r²SCAN + spin-orbit coupling predicts that tetragonal Cs2EuBr4 (space group I4/mmm, No. 139) has a europium orbital moment m_orb for S ∥ c of -0.002 Bohr magnetons and a Eu orbital moment for magnetization along the a axis of 0.000 Bohr magnetons.
r²SCAN + spin-orbit coupling gives Y3Co3Al (space group Cmcm) an Al orbital moment for magnetization along the b axis of -0.003 Bohr magnetons and an Al orbital moment for magnetization along the a axis of 0.000 Bohr magnetons.
r²SCAN + spin-orbit coupling gives tetragonal Ni8Pd (space group I4/mmm, No. 139) a palladium orbital moment m_orb for S ∥ c of 0.023 Bohr magnetons and a Pd orbital moment for magnetization along the a axis of 0.024 Bohr magnetons.
r²SCAN + spin-orbit coupling gives trigonal Cr3SeI4Cl3 (space group P3m1, No. 156) a selenium orbital moment m_orb for S ∥ c of 0.010 Bohr magnetons and a Se orbital moment for magnetization along the a axis of 0.011 Bohr magnetons.
r²SCAN + spin-orbit coupling gives Fe3Co (space group Cmme) a cobalt orbital moment m_orb for S ∥ c of 0.075 Bohr magnetons.
r²SCAN + spin-orbit coupling gives orthorhombic Fe2Ni5Ga (space group Fmmm, No. 69) an iron orbital moment m_orb for S ∥ c of 0.056 Bohr magnetons and a Fe orbital moment for magnetization along the a axis of 0.049 Bohr magnetons.
r²SCAN + spin-orbit coupling gives VPd6Te (space group P4/mmm) a vanadium orbital moment m_orb for S ∥ c of 0.017 Bohr magnetons, a V orbital moment for magnetization along the a axis of 0.022 Bohr magnetons and a Te orbital moment for magnetization along the a axis of 0.007 Bohr magnetons.
r²SCAN + spin-orbit coupling predicts that tetragonal NbFeSn2 (space group I4mm, No. 107) has a Fe orbital magnetic moment (spin quantization axis along [012]) of 0.065 Bohr magnetons and an orbital moment of Fe with magnetisation in the [0 1 −0.02] direction of 0.058 Bohr magnetons.
r²SCAN + spin-orbit coupling gives tetragonal CrNiIr2 (space group I4/mmm, No. 139) a chromium orbital moment m_orb for S ∥ c of 0.010 Bohr magnetons, an iridium orbital moment m_orb for S ∥ c of 0.121 Bohr magnetons, a Ni orbital moment for magnetization along the a axis of 0.031 Bohr magnetons and an Ir orbital moment for magnetization along the a axis of 0.114 Bohr magnetons.
r²SCAN + spin-orbit coupling gives Cs2HgMnCl6 (space group Fm-3m) a manganese orbital moment m_orb for S ∥ c of 0.003 Bohr magnetons and a Mn orbital moment for magnetization along the b axis of 0.003 Bohr magnetons.
r²SCAN + spin-orbit coupling gives tetragonal BaMnPF (space group P4/nmm, No. 129) a manganese orbital moment m_orb for S ∥ c of 0.007 Bohr magnetons and a Mn orbital moment for magnetization along the a axis of 0.007 Bohr magnetons.
r²SCAN + spin-orbit coupling predicts that MnCu4Zn15 (space group P4/mmm) has a manganese orbital moment m_orb for S ∥ c of 0.013 Bohr magnetons and a Mn orbital moment for magnetization along the a axis of 0.010 Bohr magnetons.
r²SCAN + spin-orbit coupling predicts that CrFe2Rh9 (space group P4/mmm) has a chromium orbital moment m_orb for S ∥ c of 0.011 Bohr magnetons, an iron orbital moment m_orb for S ∥ c of 0.060 Bohr magnetons, a Cr orbital magnetic moment (spin quantization axis along [110]) of 0.003 Bohr magnetons and a Fe orbital magnetic moment (spin quantization axis along [110]) of 0.061 Bohr magnetons.
r²SCAN + spin-orbit coupling gives monoclinic CrGe2F6 (space group C2/c, No. 15) an orbital moment of Cr with magnetisation in the [1 0 −0.64] direction of -0.026 Bohr magnetons.
r²SCAN + spin-orbit coupling predicts that orthorhombic MgVF4 (space group Cmmm, No. 65) has an orbital moment of V with magnetisation in the [1 −0.35 0] direction of -0.026 Bohr magnetons and an orbital moment of V with magnetisation in the [0.34 1 0] direction of -0.025 Bohr magnetons.
r²SCAN + spin-orbit coupling predicts that Co5Ni (space group C2/m) has an orbital moment of Ni with magnetisation in the [0.48 0 1] direction of 0.045 Bohr magnetons.
r²SCAN + spin-orbit coupling predicts that cubic Fe2MoAl (space group Fm-3m, No. 225) has an iron orbital moment m_orb for S ∥ c of 0.056 Bohr magnetons.
r²SCAN + spin-orbit coupling gives tetragonal Ti5CrSb2 (space group I4/mcm, No. 140) a Cr orbital moment for magnetization along the a axis of -0.016 Bohr magnetons.
r²SCAN + spin-orbit coupling gives Zr3Mn (space group Cmcm) a Mn orbital moment for magnetization along the a axis of -0.004 Bohr magnetons and a Mn orbital moment for magnetization along the b axis of -0.003 Bohr magnetons.
r²SCAN + spin-orbit coupling predicts that trigonal CaFeTeO6 (space group P-31c, No. 163) has an orbital moment of Fe with magnetisation in the [0 1 −0.40] direction of 0.001 Bohr magnetons and an orbital moment of Fe with magnetisation in the [0 1 0.64] direction of 0.015 Bohr magnetons.
r²SCAN + spin-orbit coupling gives tetragonal SrCoZnGe2 (space group I-4m2, No. 119) a Co orbital magnetic moment (spin quantization axis along [1 −1 0]) of 0.088 Bohr magnetons.
r²SCAN + spin-orbit coupling gives tetragonal MgMnGa2 (space group P4/mmm, No. 123) a manganese orbital moment m_orb for S ∥ c of 0.019 Bohr magnetons and a Mn orbital moment for magnetization along the a axis of 0.015 Bohr magnetons.
r²SCAN + spin-orbit coupling predicts that orthorhombic La2Co3 (space group Cmce, No. 64) has a La orbital moment for magnetization along the b axis of -0.014 Bohr magnetons and a lanthanum orbital moment m_orb for S ∥ c of -0.011 Bohr magnetons.
r²SCAN + spin-orbit coupling gives tetragonal CaFeIrP2 (space group I-4m2, No. 119) an iron orbital moment m_orb for S ∥ c of -0.014 Bohr magnetons and a Fe orbital magnetic moment (spin quantization axis along [1 −1 0]) of 0.041 Bohr magnetons.
r²SCAN + spin-orbit coupling gives triclinic BaSnVF6 (space group P1, No. 1) an orbital moment of V with magnetisation in the [−0.86 −0.66 1] direction of -0.026 Bohr magnetons and an orbital moment of V with magnetisation in the [0.50 1 0.91] direction of -0.026 Bohr magnetons.
r²SCAN + spin-orbit coupling predicts that tetragonal MnZrSnO6 (space group P42nm, No. 102) has a manganese orbital moment m_orb for S ∥ c of -0.015 Bohr magnetons and a Mn orbital moment for magnetization along the a axis of -0.018 Bohr magnetons.
r²SCAN + spin-orbit coupling gives monoclinic CoNi5Rh4 (space group C2/m, No. 12) a Co orbital magnetic moment (spin quantization axis along [104]) of 0.080 Bohr magnetons and an orbital moment of Co with magnetisation in the [−0.81 0 1] direction of 0.089 Bohr magnetons.
r²SCAN + spin-orbit coupling predicts that tetragonal ScCo4Si2 (space group P42/mnm, No. 136) has a scandium orbital moment m_orb for S ∥ c of -0.016 Bohr magnetons, a silicon orbital moment m_orb for S ∥ c of -0.002 Bohr magnetons, a Sc orbital moment for magnetization along the a axis of -0.010 Bohr magnetons and a Si orbital moment for magnetization along the a axis of -0.002 Bohr magnetons.
r²SCAN + spin-orbit coupling predicts that NiRh4Ir4 (space group I4/mmm) has a nickel orbital moment m_orb for S ∥ c of 0.018 Bohr magnetons, an iridium orbital moment m_orb for S ∥ c of 0.012 Bohr magnetons, a Ni orbital moment for magnetization along the a axis of 0.000 Bohr magnetons, a Rh orbital moment for magnetization along the a axis of 0.009 Bohr magnetons and an Ir orbital moment for magnetization along the a axis of 0.010 Bohr magnetons.
r²SCAN + spin-orbit coupling gives Sc2CoPdC (space group P4/mmm) a Co orbital moment for magnetization along the a axis of 0.042 Bohr magnetons.
r²SCAN + spin-orbit coupling predicts that rhombohedral NiCo3As3S5 (space group R3, No. 146) has a Ni orbital moment for magnetization along the a axis of 0.020 Bohr magnetons and a Co orbital moment for magnetization along the a axis of 0.020 Bohr magnetons.
r²SCAN + spin-orbit coupling predicts that monoclinic dichlorobis(hydrazine)manganese(II) (MnN4H8Cl2) (space group C2/m, No. 12) has an orbital moment of Mn with magnetisation in the [−0.01 1 −0.28] direction of 0.003 Bohr magnetons and an orbital moment of Mn with magnetisation in the [0.17 0.07 1] direction of 0.003 Bohr magnetons.